## Be3Si3O6N2 (R3, no. 146)
r2SCAN results
theoretical band gap: 5.8 eV

## RbB2AsO6 (Pna21)
r2SCAN results
modulus of rigidity: 29 GPa
E: 65 GPa

## Ti5Si3 (P63/mcm), (0001) surface
r2SCAN results
specific surface energy: 2.1 J m⁻²

## Sc2SbTe(20-21) surface (P63/mmc, no. 194)
r2SCAN+rVV10 results
specific surface energy: 1.0 J m⁻²

## LiAg3Ni2O6 (C2/m)
r2SCAN+U results
E_form: -0.8 eV atom⁻¹

## Li2AgAu(111) surface (Fm-3m, no. 225)
PBEsol results
electron work function: 3.5 eV

## Cs3GaO3 (P21/c, no. 14)
r2SCAN results
net magnetic moment μ: 0.0 Bohr magnetons per atom

## Ba2HfSi2O8 (P4bm, no. 100)
r2SCAN results
E_form: -3.4 eV atom⁻¹